Formula  Space group  System  Method  Electron effective mass [m₀]
K4AgAuBi2  C2/m, No. 12  biaxially strained by -0.5% in the (100) plane  PBE+D3(BJ)  0.27
Sc2AlBiO6  R3, No. 146  -  GGA-PBE  0.91